First-principles data

Within r²SCAN, Ba substituting for Rb (site 2 of 2) in Rb4KH5 (R-3m) (1 in 12) is found to have a cell parameter a of 4.203 angstrom, a lattice parameter c of 51.26 angstrom, an average bond length at the dopant site (6 nearest neighbors) of 2.766 angstrom and a relative change in mean atomic volume of 0.106 %.
Zn8S3Se4Te (Pm, no. 6) was studied in r²SCAN, where its cell parameter a equals 6.870 angstrom, its cell length b equals 3.971 angstrom and its lattice parameter c equals 13.03 angstrom.
Rh5Co7 (P3m1, no. 156) was studied in r²SCAN, where its cell parameter a equals 2.618 angstrom and its lattice parameter c equals 24.86 angstrom.
Within r²SCAN, Zr6RuTe2 (P31m, no. 157) is found to have a cell parameter a of 7.874 angstrom and a lattice parameter c of 3.635 angstrom.